First-principles data

[RPBE at r2SCAN's lattice] fluorite CaF2, (Y_Ca–O_F) defect complex, charge +1, Cs symmetry: O–Y bond length at the defect = 2.283 Å